Simulation summary

α-cristobalite SiO2(101) with 4.9 single silanols per nm², band of the O-H stretch of OH bonded to Hf (the 2nd highest in wavenumber of 3 such; one mode per cell) at the reacting site before the step Hf-O-H* + HfCl4 → Hf-O-HfCl3* + HCl (earlier: HfCl4 binds at O-H and loses Cl as HCl, then H2O replaces the grafted group's Cl with OH, releasing HCl (three times)), 1.6 nm² cell by DFT (PBEsol) (remark: such values missed their lab check in r2SCAN+rVV10) → harmonic wavenumber 3752 cm-1